crystal	space group	theory	remark	cell volume per atom [Å3/atom]
monoclinic VMo3TeSSe6	Pm, no. 6	r2SCAN+D3(BJ)	-	20.7
orthorhombic PdNi3Pt4Mg	Fmm2, no. 42	hybrid DFT (HSE06)	doubtful	14.2
hexagonal InNiNb4C2	P-6m2, no. 187	r2SCAN+rVV10	-	14.4
Ba2SrTaO6	C2/m	DFT (r2SCAN)	-	16.4
cubic RbCs2AsF6	Fm-3m, no. 225	PET-MAD-S 1.6+D3(BJ) (machine-learned potential)	-	20.6
tetragonal VHf4N4	I4/m, no. 87	PET-OMat-S (machine-learned potential)	-	12.3
Cu4Sn3Bi	Pmm2	vdW-DF-cx	-	19.6
Mo2STe3	Pmn21	rVV10	-	24.7